Computed values

Al6P5N (P31m), neutral H interstitial, 36-atom cell | DFT-PBEsol (remark: doubtful: the moment doesn't fit the electron count, so bands are partly filled on this k-mesh) | net spin moment of the cell: 0.852 μB | largest spin moment on one atom: 0.101 μB
Nb4Zn2AgAl6Si3 (Pmm2, #25) | PW91 (remark: doubtful: it includes the strain energy of another functional's geometry) | formation energy: -0.26 eV/atom
AsN (Cmc21), sheet, 1 layer | rev-vdW-DF2 (remark: doubtful) | formation energy: 0.35 eV/atom
Pt3Au (Pm-3m) | PET-MAD-S 1.6 (machine-learned potential) | elastic Debye temperature: 192.9 K
Co2Sb (P4/nmm, #129), (100) surface plane, d_slab = 7.4 Å | DFT-PBEsol | density of states within about 0.2 eV of the Fermi level: 1.305 states/eV per atom | spin polarisation near the Fermi level: -46.60 % | largest spin moment on one atom: 1.560 μB
CoPdTe4 (P2/m, #10), neutral point defect V_Pd, calculated in a cell of 24 atoms | DFT-PBEsol | density of states within about 0.4 eV of the Fermi level: 0.533 states/eV per atom
sodium sulphide (Na2S) (Pnma, #62) | DFT (LDA) (remark: doubtful: it includes the strain energy of another functional's geometry) | formation energy: -1.12 eV/atom [lab value: Na2S (cubic, Fm-3m): formation enthalpy -372 kJ/mol, or -1.29 eV/atom (298 K)]
tetragonal rutile vanadium dioxide, (100) surface plane, d_slab = 6.8 Å | DFT-PBEsol | work function: 5.71 eV [lab value: VO2 (P21/c): work function 4.81 eV]
molybdenum disulphide (MoS2), point defect Fe_Mo in a sheet, doped with 8.33% iron | DFT (LDA) | height between the outermost atoms: 3.123 Å | mean distance from the doped site to its 6 nearest neighbours: 2.251 Å | change in area per atom: -0.350 %
TiSiGe (Fdd2, #43) | DFT-PBEsol | volume: 14.6 Å³/atom
double perovskite Ba2ZnMoO6, neutral point defect V_Mo, calculated in a cell of 40 atoms | DFT-PBEsol | net spin moment of the cell: 2 μB | largest spin moment on one atom: 0.138 μB
NiAg (P-6m2), (11-20) surface, 5.5 Å film | DFT-PBE (remark: doubtful) | magnetic moment: 0.22 μB/atom
Al6SbP2As3 (P31m, #157) | PET-MAD-S 1.6 (machine-learned potential) | bulk modulus: 68 GPa
HfZr3 (P-6m2, #187), (11-20) surface plane, d_slab = 9.5 Å | RPBE (remark: doubtful) | density of states within about 0.2 eV of the Fermi level: 0.911 states/eV per atom
FeB-type YPt, (001) surface plane, d_slab = 11.0 Å | DFT-r2SCAN | work function: 3.25 eV
Cd2Hg3ZnTe6 (P3m1, #156), neutral point defect Cd_Hg (site 2 of 3), 36 atoms per supercell, pure elements as reference | DFT (LDA) (remark: doubtful) | formation energy: -0.43 eV